Calculated properties

formula & symmetry & system & method & remark & result \\
\hline
gaseous Ta(CH3N(CH3)NH)Cl4 & - & - & ωB97X-D3(BJ) & - & total dipole moment 7.18 D \\
a-InZnO (In:Zn = 1:3) & - & O atom (bonded to 4 Zn; 3.68 Å from the defect) at interstitial H (charge -1; as H on metal; nearest metals Zn at 1.7 Å, Zn at 1.8 Å, In at 2.7 Å, Zn at 2.7 Å and Zn at 2.9 Å) & DFT (r2SCAN) & such values missed their lab check; a learned potential made the glass; usually not the lowest form at this charge & ¹⁷O quadrupole coupling C_Q (eQV_zz/h) 3.24 MHz; EFG asymmetry parameter η 0.64 \\
dried non-crystalline SiO$_2$ with strained, surface-exposed Si and free OH at an areal density of 1.4 nm⁻² & - & C atom (in C11H13Hf; bonded to H, 2 C and Hf; one of 10 alike) of reacted HfCp2Me2 (split into C11H13Hf (on O) and CH3 (on Si)), θ = 0.69 nm⁻² & HSE06 ΔSCF on r2SCAN+rVV10 geometries & not checked against measurements; one small patch, and a learned potential made the glass; the surface is metastable, as it has a lower form; other products may be lower & core-level C 1s binding-energy shift (relative to C bonded to H, 2 C and Hf in gaseous HfCp2Me2) 0.10 eV \\
the aqueous equilibrium [In(C2H7NO)(H2O)4]³⁺ ⇌ [In(C2H7NO)(OH)(H2O)3]²⁺ + H⁺ & - & ligand, in any protonation state: ethanolamine & LC-ωPBE-D3(BJ)/SMD//B3LYP-D4 with no outer waters and a literature proton hydration energy & the same calculation in ωB97M-V/SMD missed its lab check; the method's mean absolute error on like measurements is 4.1 log units & dissociation constant (pKa, 25 °C) 1.6 \\
Zn + Nb system (two neutral atoms in free space) & - & collision: head-on, energy: CM frame, electronic state: lowest found & scalar-relativistic MP2 & not checked against measurements; less sure, as one determinant describes the pair poorly & distance of closest approach r$_0$ at E = 10 eV 1.618 angstrom \\
Ru(0001)-p(2×2)-O (θ = 1/4, hcp sites) & - & N atom (in C6H18HfN3; bonded to 2 C and Hf; one of 2 alike) of the adsorbed product of the step Hf(NMe2)4 → Hf(NMe2)3* + NMe2*, θ = 0.99 nm⁻² & RPBE ΔSCF on r2SCAN+rVV10 geometries & its lab check passed, but had no case like this; the product may have lower forms; the hole is probably overscreened in this small cell & binding energy of the N 1s photoemission line (zero at the Fermi level, calibrated using one measured line) 397.74 eV \\
W (110), bare & - & reaction MoCl5 → MoCl4* + Cl* at a full inhibitor layer of C6H6 (bound by C6H6 → C6H5* + ½ H2; 2.7 per nm²), less one molecule per cell,, cell footprint 1.48 nm² & optB88-vdW//r2SCAN+rVV10 & not checked against measurements; from a constrained structure, not a true saddle & E$_{TS}$ − E(separated reactants) -5.21 eV; barrier height measured from the adsorbed state 0.13 eV; ΔE‡ shift of the TS level by the inhibitor (inhibited − uninhibited, best site on each) 0.78 eV \\
H-passivated Si(100)-2×1 with each dimer atom bonded to one H & - & (1,3-cyclohexadiene)(p-cymene)ruthenium adsorbed, cell footprint 1.18 nm² & HSE06-D3(BJ)//r2SCAN+rVV10 & not checked against measurements; crowded by its periodic images & molecular adsorption energy (negative if bound) -0.92 eV \\
Mn adatom on suspended graphene with a double vacancy in which 4 of the edge carbons are substituted by O & - & - & rev-vdW-DF2 on r2SCAN+rVV10 geometries & not checked against measurements; assumes that the spin changes freely & cross-layer diffusion barrier starting at the landing site 0.70 eV \\
β-Si3N4 & P63/m & vacancy of N next to a vacancy of Si, on the N site with 3 Si neighbours at a mean 1.73 Å, net spin 1 μB at charge 0 and 0 μB at charge -1, in a metastable form at charge -1 & hybrid DFT (HSE06) & such values missed their lab check & emission FWHM at 0 K for electron capture in charge state 0 0.61 eV; spectral width of the emission at T = 0 K (h⁺ capture, initial q = -1) 0.48 eV \\
hafnium dioxide & Pca2$_1$, no. 29 & nearest-neighbor Si$_{Hf}$–Zr$_{Hf}$ pair, C1 geometry, q = -2 & PBEsol at r2SCAN's lattice & - & shortest Si–O bond length at the defect 1.775 angstrom \\
zinc(II) oxide & - & Be$_{Zn}$ center, defect charge q = 0, n$_{def}$ = 1 × 10^20 cm^-3, orientation-averaged & HSE06 (partly with r2SCAN force constants) + T-matrix and Boltzmann transport & the same calculation in r2SCAN missed its lab check & lattice thermal conductivity κ$_L$ at 200 K 69.7 W/(m·K); lattice thermal conductivity κ$_L$ at 400 K 31.9 W/(m·K); lattice thermal conductivity κ$_L$ at 600 K 19.9 W/(m·K) \\